DFT results

formula & case & functional & remark & quadrupole coupling C_Q of ⁶⁷Zn [MHz] \\
\hline
InGaZnO4 in the amorphous phase & Zn atom (bonded to 4 O; 3.15 Å from the defect) at an O vacancy holding two H (charge 0; as two H on metals; the missing O was bonded to 3 In and 1 Zn; nearest metals In at 1.8 Å, Zn at 2.0 Å, In at 2.2 Å, In at 2.6 Å and Ga at 3.5 Å) & HSE06 on r²SCAN geometries & such values missed their lab check; a learned potential made the glass; includes a lasting rearrangement of the glass; the sign means little, as η is near 1 & -15.8 \\